* Pt5S4 (P21/c): RPBE (remark: +2.37 eV on another face) adsorption energy of O less that of CO by RPBE 2.596 eV
* γ2-CoZn13: RPBE (remark: +1.17 eV and +1.49 eV on other faces) adsorption energy of O less that of CO by RPBE 0.32 eV
* SmMgPd (P-62m): RPBE (remark: −1.58 eV on another face) adsorption energy of O less that of CO by RPBE -1.136 eV
* BaPtSn3 (I4mm): RPBE (remark: +0.67 eV on another face) adsorption energy of O less that of CO by RPBE 1.10 eV